According to r2SCAN, alpha-RbN3 (space group I4/mcm) (no spin) has a calculated E_gap of 4.70 eV.
At the HSE06 level, LiLa2Cr3O6(CO3)2 (space group P-1) shows a calculated E_gap of 4.59 eV.
According to HSE06, ZnBeSi₂N₄ (space group #82) has a calculated E_gap of 4.79 eV.
According to HSE06, Cd2Nb2O7 (space group Fd-3m) has a calculated E_gap of 3.55 eV.
At the HSE06 level, TbH₃ (space group #223) (remark: 4f levels left out) shows a calculated E_gap of 1.05 eV.
At the r2SCAN+U+rVV10 level, BiNi2TiO6 (space group C2) shows a calculated E_gap of 0.20 eV.
At the r2SCAN level, TaIr₁₂In₃B₂ (space group #160) shows a calculated E_gap of 0.00 eV.
According to r2SCAN+U+rVV10, BiCoGaO6 (space group P6322) has a calculated E_gap of 0.00 eV.
At the HSE06 level, Sr₂N₂Se (space group #141) shows a calculated E_gap of 1.77 eV.
At the GW (G0W0@HSE06) level, K₂TlBi₂F₁₀ (space group #83) (start: HSE06) shows a calculated E_gap of 5.41 eV.
At the HSE06 level, ZrTa2O6 (space group P21/c) shows a calculated E_gap of 1.24 eV.
At the r2SCAN+rVV10 level, ZrAs₂O₅ (space group #60) shows a calculated E_gap of 2.94 eV.